Computed values

- W2C [P-31m], substitutional Nb impurity at the W site (Nb(W)): DFT-r2SCAN partial charge on niobium from Bader analysis 1.33 e, μ(Nb) 0 μB, Ω_rel 1.9 Å³, minimum Nb-C distance 2.14 Å
- the reaction AlH(CH3)2* → AlH(CH3)* + CH3* on Al-terminated γ-TiAl(110) precovered with 7.3 I per nm², 1.37 nm² cell: RPBE//rev-vdW-DF2 (remark: the surface itself rearranges; the layer rearranges into a lower form than its reference; an adsorbed state may be short-lived; the layer has a lower arrangement that the search missed; the barrier may be too high, as the path starts above the reactants' lowest state; counts from the reactant's rearranged layer; the top may be too high, as its layer is in a higher form than the reactant's; the search may have missed a lower arrangement of the layer; may include a further rebuilding of the surface; no saddle was found on the path) barrier along the proposed path, relative to the adsorbed reactant 1.57 eV
- monoclinic ZrO2 [P2_1/c], substitutional Sr impurity at the Zr site (Sr(Zr)), total magnetic moment 2 μB for q = +2 and 1 μB for q = +1, metastable configuration at q = +1: HISS (remark: the same atoms are lower as another defect; the host itself traps this carrier about as well; this method missed its lab check) transition level ε(+/2+) measured from the VBM 0.91 eV, transition level ε(+/2+) measured down from the CBM 5.23 eV
- hydroxylated α-Al2O3(1-102), with 4.1 terminal OH and 4.1 bridging OH per nm², after replacing 8.2 OH per nm² by Cl, simulation cell with a 1.22 nm² cross-section parallel to the surface: RPBE//r2SCAN+rVV10 (remark: a rebuilt layer, which a real surface needn't reach; the starting surface has a lower form) change in the vacuum level from the unmodified surface, with potentials aligned deep in the slab 1.85 eV
- initially bare AlN(10-10), after adsorbing 6.5 F per nm², reaction 1/2 F2(g) → F(surface), 0.93 nm² cell: HSE06//r2SCAN+rVV10 (remark: not checked against measurements; a rebuilt layer, which a real surface needn't reach) interval-averaged reaction energy (coverage from 4.3/nm² to the current coverage) -5.32 eV
- loss of one F atom from adsorbed IrF6 to the Ir(100) surface, leaving IrF5* and F*: harmonic transition-state theory on RPBE//rev-vdW-DF2 log10 of the forward rate coefficient in s⁻¹ at 200 °C 12.5, log10 of the forward rate coefficient in s⁻¹ at 300 °C 12.5, log10 of the forward rate coefficient in s⁻¹ at 400 °C 12.6, log10 of the site-normalized backward rate constant in s⁻¹ at unit coverages, 300 °C 1.6, base-10 logarithm of the reactive sticking coefficient at 300 °C 0.0
- amorphous In-Zn-O with In:Zn = 2:1, O atom (bonded to 3 In and 1 Zn; 3.42 Å from the defect) at interstitial H (charge +1; as a hydroxyl; nearest metals Zn at 2.5 Å, In at 2.6 Å, In at 2.7 Å, In at 3.1 Å and Zn at 3.1 Å): LAK on r2SCAN geometries (remark: such values missed their lab check; a learned potential made the glass; includes a lasting rearrangement of the glass) C_Q(¹⁷O) -2.65 MHz
- intact Al–O bond near the interface of amorphous Al2O3 on a SnO(001) substrate, 1.5 Å into the amorphous Al2O3 from interface 1, total charge 0, reaction: Al-O + H2 → Al-H + H-O: HSE06+D3(BJ) (remark: one path at one site in one model; not checked against measurements) energy of the initial state with respect to the neutral site plus free H2 0.23 eV, apparent reaction barrier measured from the isolated neutral site and gaseous H2 0.62 eV, energy of the reaction-path end point relative to the neutral site and H2 at infinite separation 0.00 eV
- TiAl3 [I4/mmm], D0₂₂-type, tensile strain along [110] with all other stress components relaxed: DFT-PBEsol true axial stress σt under 15% tensile strain 19.9 GPa, true axial stress σt under 17.5% tensile strain 20.3 GPa, true axial stress σt under 20% tensile strain 19.8 GPa
- O-site C with added H close to the a-Al2O3/a-InGa3Zn2O8 interface, in the amorphous InGa3Zn2O8, 5.9 Å away from interface 1: DFT-HSE06 (remark: one site in one model) total spin magnetisation in charge state +2 1 μB, maximum on-site spin moment from Hirshfeld partitioning, on C, charge state +2 0.52 μB
- bare Si(001) slab with the (2×1) reconstruction, band of the antisymmetric B-H stretch of BH2 bonded to Si and Sn (one mode per cell) at the reacting site after the step BH3(g) → BH2* + H* (at the two atoms of one dimer (bare Si and bare Sn)), cell covering 2.4 square nanometres: r2SCAN+rVV10 (remark: not checked against measurements; the product may have lower forms) infrared intensity I⊥ (per cell, field perpendicular to the surface plane) 0.0 km/mol
- organosilicate glass (SiCOH) with CH3/Si = 1 (Si22C22O33H66 model), reaction Si-O + H2S → Si-SH + H-O of one molecule with one Si-O bond, single site chosen for a low-energy transition state: bond length 1.64 Å, Si under attack with 3 O and 1 C neighbors, departing O with 2 Si neighbors and a bond angle of 127°: r2SCAN+rVV10 (remark: the glass is a bond-switching model) zero-point correction ΔE_ZPE for the intact molecule adjacent to the bond before reaction (vs. isolated molecule and pristine glass) 0.04 eV, change in zero-point energy on reaction (from the free molecule and the empty glass) 0.13 eV
- the reaction Rh(acac)(CO)2* → Rh(CO)2* + acac* on Rh(211) precovered with 4.5 Si per nm², 1.78 nm² cell, acac: acetylacetonate: rev-vdW-DF2 (remark: this method missed its lab check on clean surfaces' barriers; the saddle has no imaginary mode on a rigid slab; an earlier saddle may be higher) barrier height from the adsorbed reactant to the transition state 0.62 eV, transition-state energy relative to the gas-phase reactant -2.96 eV, change in transition-state energy from the clean surface, with both energies relative to the gas 0.83 eV
- Ti/Os(0001) (single adatom, B step, triangular microfacet): RPBE step-foot site energy referenced to the terrace -0.505 eV
- amorphous In-Zn-O with In:Zn = 1:5, Zn atom (bonded to 4 O; to 3 O without the defect; 2.88 Å from the defect) at an O vacancy holding one H (charge -1; as H on metal; the missing O was bonded to 1 In and 3 Zn; nearest metals Zn at 1.7 Å, Zn at 1.9 Å, In at 2.1 Å, Zn at 2.6 Å and Zn at 2.9 Å): DFT-r2SCAN (remark: not checked against measurements; a learned potential made the glass; it may ionize in a larger cell; metals trap two of the electrons, and in HSE06 such forms are almost never as stable as charge +1; without the cell's charged background, about 0.2 eV higher per unit of positive charge; with the core hole its sign may differ) initial-state Zn 1s core-level binding energy shift relative to the Zn average in the defect-free film -0.05 eV, initial-state Zn 1s core-level binding energy shift relative to the same atom in the defect-free structure -0.69 eV
- gas-phase ligand-exchange reaction Si(OCH3)4 + AlCl3 → SiCl(OCH3)3 + Al(CH3O)Cl2: collision-limit rate theory on PBE0-D3(BJ)//ωB97X-D3(BJ) (remark: not checked against measurements; no saddle was found, and the real rate may be far lower; the pair may be trapped as a complex) upper limit to log₁₀ k at 100 °C (high-pressure limit, k in cm³ molecule⁻¹ s⁻¹) -12.0, upper limit to log₁₀ k at 200 °C (high-pressure limit, k in cm³ molecule⁻¹ s⁻¹) -11.2, upper limit to log₁₀ k at 300 °C (high-pressure limit, k in cm³ molecule⁻¹ s⁻¹) -10.7, upper limit to log₁₀ k at 400 °C (high-pressure limit, k in cm³ molecule⁻¹ s⁻¹) -10.4